GGA-PBEsol predicts that the (110) facet of L10 NiCu (14.0 Å thick film) has a surface energy of 2.26 J/m2. Buckingham (force field) predicts that the (001) facet of rutile (TiO₂) (7.3 Å thick film) has a surface energy of 2.44 J/m2. When TiO2 (rutile, P42/mnm) is measured, the mean surface energy is 2.2 J/m² (calorimetry). GGA-PBE predicts that the (100) facet of YNbO₄ (space group P2₁, #4) (15.6 Å thick film) has a surface energy of 0.84 J/m2. r²SCAN gives the (001) surface of pyrite-type PtBi2 (space group Pa-3) (13.4 Å film) (remark: doubtful: it includes the strain energy of another functional's geometry) a surface energy of 0.66 J/m2. rigid-ion Morse (force field) predicts that the (11-20) facet of BaSrO₂ (space group R-3m, #166) (7.6 Å thick film) has a surface energy of 1.01 J/m2. r²SCAN gives the (001) surface of PtCo2Si6 (space group Immm) (11.5 Å film) a surface energy of 1.95 J/m2. GGA-PBE predicts that the (010) facet of TaTiO₄ (space group Cmmm, #65) (3.4 Å thick film) has a surface energy of 0.78 J/m2. GGA-PBEsol predicts that the (11-20) facet of MgZn₂S₃ (space group P3m1, #156) (5.8 Å thick film) has a surface energy of 0.58 J/m2. r²SCAN gives the (110) surface of B2 NiAl (space group Pm-3m) (6.1 Å film) (remark: doubtful: it includes the strain energy of another functional's geometry) a surface energy of 1.83 J/m2. SevenNet-l3i5 (machine-learned potential) predicts that the (11-20) facet of Al₂O₃ (space group R-3, #148) (7.2 Å thick film) has a surface energy of 1.61 J/m2. As measured, Al2O3 (phase not stated) has a mean surface energy of 0.905 J/m² (polycrystal). WC gives the (11-20) facet of In₅PAs₄ (space group R3m, #160) (6.4 Å thick film) (remark: doubtful: it includes the strain energy of another functional's geometry) a surface energy of 0.61 J/m2. MACE-MPA-0+D3(BJ) (machine-learned potential) gives the (100) facet of NaGeNO (space group Pca2₁, #29) (5.6 Å thick film) a surface energy of 1.20 J/m2. GGA-PBE gives the (11-20) facet of TiMoN₂ (space group P-6m2, #187) (8.6 Å thick film) a surface energy of 2.54 J/m2. MACE-MPA-0 (machine-learned potential) predicts that the (001) facet of Zn₂Al₅ (space group C2/m, #12) (8.3 Å thick film) has a surface energy of 0.89 J/m2. PET-MAD-S 1.6 (machine-learned potential) predicts that the (110) facet of zinc blende BAs (5.1 Å thick film) has a surface energy of 1.60 J/m2. r²SCAN predicts that the (010) surface of In4P2AsSb (space group Cm) (4.4 Å film) (remark: doubtful: it includes the strain energy of another functional's geometry) has a surface energy of 0.46 J/m2. GGA-PBEsol gives the (11-20) facet of SnPbSSe (space group P3m1, #156) (6.1 Å thick film) a surface energy of 0.39 J/m2. PET-OMat-S (machine-learned potential) predicts that the (110) surface of Pb4SnSe5 (space group I4/mmm) (9.1 Å film) has a surface energy of 0.20 J/m2. PET-OMat-S (machine-learned potential) gives the (11-20) facet of CoAl (space group R-3m, #166) (8.0 Å thick film) a surface energy of 1.86 J/m2. GGA-PBEsol gives the (001) facet of orthorhombic PdGe (9.5 Å thick film) (remark: doubtful: it includes the strain energy of another functional's geometry) a surface energy of 1.43 J/m2. BKS (force field) predicts that the (001) facet of alpha-cristobalite SiO₂ (8.7 Å thick film) has a surface energy of 3.12 J/m2. As measured, SiO2 (amorphous) has a mean surface energy of 0.259 J/m² (296 K, surface in air, HF solution calorimetry). rigid-ion Morse (force field) gives the (11-20) surface of MgZnO2 (space group P-6m2) (5.2 Å film) a surface energy of 1.15 J/m2. GGA-PBEsol gives the (010) facet of PtSeTe (space group Cm, #8) (7.8 Å thick film) a surface energy of 0.93 J/m2. LDA gives the (11-20) facet of w-BN (11.5 Å thick film) (remark: doubtful: it includes the strain energy of another functional's geometry) a surface energy of 2.73 J/m2.